1. Al2CF2 (space group P-3m1, No. 164): r²SCAN+D4 density 2.66 g/cm^3
2. MgPt4Al4 (space group I4/mmm, No. 139): PBE density 11.04 g/cm^3, formation energy ΔEcp relative to the most competing phases 112 meV per atom, energy of cohesion 5.02 eV/atom, DOS(EF) 0.27 per eV per atom
3. Sr3PbS4 (space group P4/mmm, No. 123): r2SCAN density 4.54 g/cm^3, formation energy ΔEcp relative to the most competing phases 5 meV per atom, energy of cohesion 4.52 eV/atom
4. LuMnC2 (space group Pnma, No. 62): r2SCAN density 9.37 g/cm^3, formation energy ΔEcp relative to the most competing phases 177 meV per atom, energy of cohesion 5.87 eV/atom, DOS(EF) 0.39 per eV per atom
5. Ni3CdBiS2 (space group R-3m): PBEsol density 8.21 g/cm^3, DOS(EF) 0.39 per eV per atom
6. B2 ScRu: r²SCAN+rVV10 density 7.52 g/cm^3, formation energy ΔEcp relative to the most competing phases -39 meV per atom, energy of cohesion 6.00 eV/atom, DOS(EF) 0.76 per eV per atom; vs experimental value: density 7.4 g/cm³ (B2)
7. NaCaC2 (space group Imm2, No. 44): r2SCAN density 2.07 g/cm^3, formation energy ΔEcp relative to the most competing phases 236 meV per atom, DOS(EF) 0.23 per eV per atom
8. LiRu2As (space group Fm-3m, No. 225): r2SCAN density 9.42 g/cm^3, formation energy ΔEcp relative to the most competing phases 243 meV per atom, energy of cohesion 4.46 eV/atom, DOS(EF) 0.77 per eV per atom
9. LiBrO3·H2O (space group Cm, No. 8): rev-vdW-DF2 density 2.84 g/cm^3
10. RaBaTi2O6 (space group R3m, No. 160): r2SCAN density 6.85 g/cm^3, formation energy ΔEcp relative to the most competing phases 5 meV per atom, energy of cohesion 6.34 eV/atom
11. KBaCu2Sb2 (space group P-3m1, No. 164): r2SCAN density 5.15 g/cm^3, formation energy ΔEcp relative to the most competing phases 48 meV per atom, energy of cohesion 3.19 eV/atom, DOS(EF) 0.24 per eV per atom
12. Ba2HgO3 (space group P-6m2, No. 187): r²SCAN+rVV10 density 6.54 g/cm^3, formation energy ΔEcp relative to the most competing phases 58 meV per atom, energy of cohesion 4.37 eV/atom